Q: What does ωB97X-D3(BJ) give for gaseous GeCl2(py)⁺ (doublet, cation of: dichloro(pyridine)germanium)?
A: The Ge–Cl interatomic distance (central atom to ligand) is 2.111 angstrom, the r(Ge-N) is 1.976 angstrom, the angle between two Ge–Cl bonds is 113 degrees, the min ∠Cl-Ge-N is 103 degrees and the maximum Cl-Ge-N angle is 104 degrees.

Task: estimate the ωB97X-D3(BJ) result for gaseous GeCl2(NMe3)⁺ (doublet, cation of: dichloro(trimethylamine)germanium).
Answer: Ge–Cl interatomic distance (central atom to ligand) 2.110 angstrom, r(Ge-N) 2.013 angstrom, angle between two Ge–Cl bonds 112 degrees and Cl–Ge–N angle 104 degrees